{"compound": "an O vacancy near the interface of amorphous HfO2 on monolayer WSe2", "system": "3.5 Å into the amorphous HfO2 from interface 2, at a site bonded to 4 Hf", "method": "HSE06+D3(BJ)", "remark": "one site in one model; this method missed its lab check", "isotropic HFCC (177Hf) of the atom with the largest spin population, charge state +1 [MHz]": 217.3}